DFT results

Co₂Ga₃La₃ (No. 12), (001) facet, spin-unpolarized / r2SCAN / work function φ: 3.00 eV
In₃O₂Y₆ (No. 139) / r2SCAN+rVV10 / atomic volume: 24.3 A^3/atom
full-Heusler BiLi₂Tl / r2SCAN+rVV10 / density ρ: 7.92 g/cm³ / energy above the lowest-energy combination of other phases: 10 meV/atom / cohesive energy E_c: 2.45 eV atom⁻¹ / N(E_F): 0.00 per eV per atom
HfPt₄Zn₃ (No. 51) / r2SCAN / hydrogen adsorption energy calculated with the r²SCAN functional: -0.33 eV / OOH adsorption energy (r2SCAN): 2.032 eV / r2SCAN adsorption energy of H relative to that of OOH: -2.36 eV
AgAlCd₂O₄ (No. 121), (112) facet / r2SCAN / surface formation energy: 1.02 J m⁻²
LiMo₄Nd₂O₁₆Rb (No. 15) / HSE06 (remark: 4f levels left out) / calculated energy gap: 4.80 eV
BaO₄Pb₃ (No. 190), (101̄0) facet / r2SCAN / surface formation energy: 0.38 J m⁻²
AlCuZr₄ (No. 97), (310) facet / r2SCAN / work function φ: 3.85 eV